[r2SCAN with HSE06 band edges] Ba5Pt2O9 (space group P321), Pt vacancy, site 2d at 1/3 2/3 0.9: number of singly occupied orbitals in the +1 charge state = 1, number of singly occupied orbitals in the 0 charge state = 2, number of singly occupied orbitals in the -1 charge state = 1, number of singly occupied orbitals in the -3 charge state = 1, number of singly occupied orbitals in the -4 charge state = 0.00
[r2SCAN with HSE06 band edges] Mg2SiO4 (space group P-3m1), P on Si's site: number of singly occupied orbitals in the +1 charge state = 0.00, number of singly occupied orbitals in the 0 charge state = 1, number of singly occupied orbitals in the -1 charge state = 0.00
[r2SCAN+rVV10 with HSE06 band edges] tetragonal In2GeSe (space group I-42d), Ge_Se: number of singly occupied orbitals in the -1 charge state = 1
[r2SCAN+rVV10 with HSE06 band edges] orthorhombic V2O5 (space group Cmcm), Mo_V: number of singly occupied orbitals in the +1 charge state = 0.00, number of singly occupied orbitals in the 0 charge state = 1
[r2SCAN with HSE06 band edges] MgZn3S4 (space group P-43m), interstitial Zn (remark: further charges may be stable): number of singly occupied orbitals in the +2 charge state = 0.00, number of singly occupied orbitals in the 0 charge state = 0.00, number of singly occupied orbitals in the -1 charge state = 1
[r2SCAN with HSE06 band edges] orthorhombic CsNaTiO3 (space group Cmcm), H_i: number of singly occupied orbitals in the +1 charge state = 0.00, number of singly occupied orbitals in the 0 charge state = 1, number of singly occupied orbitals in the -1 charge state = 0.00
[r2SCAN+rVV10 with HSE06 band edges] chalcopyrite AgGaSe2 (space group I-42d), Co on Ga's site: number of singly occupied orbitals in the 0 charge state = 4, number of singly occupied orbitals in the -1 charge state = 3
[r2SCAN+rVV10 with HSE06 band edges] monoclinic K3BAs2 (space group C2/c), O_As: number of singly occupied orbitals in the +1 charge state = 0.00, number of singly occupied orbitals in the 0 charge state = 1, number of singly occupied orbitals in the -1 charge state = 0.00